Task: estimate the DFT (r2SCAN) result for CO2 [P6_222] (9 GPa).
Answer: electron band mass 1.16 m0

Q: What does DFT (LDA) give for Rb4HgP2 [R-3m]?
A: The electron band mass is 0.27 m0.